DFT results

When C14H20N2O2S (space group P21) is calculated with r²SCAN+rVV10, the electrons per atom (filled shells, N 2p) is 4.0, the band centre from the valence band top (filled shells, N 2p) is -4.18 eV, the electrons per atom (filled shells, S 3p) is 1.5 and the band centre from the valence band top (filled shells, S 3p) is -6.92 eV. When Cu2GeSeS2 (space group Imm2) is calculated with HSE06 with spin–orbit coupling, the electron effective mass is 0.20 m_e. We ran r²SCAN+U on V3SnO8 (space group Cm, no. 8) and found that its mean Bader charge (Sn) is 2.65 e, its mean Bader charge (V) is 2.20 e and its mean Bader charge (O) is -1.16 e. When Sn2La5C2 (space group Pbam, no. 55) is calculated with r2SCAN, the log moment slope with log volume is 1.02 and the hydrostatic bulk modulus is 51.4 GPa.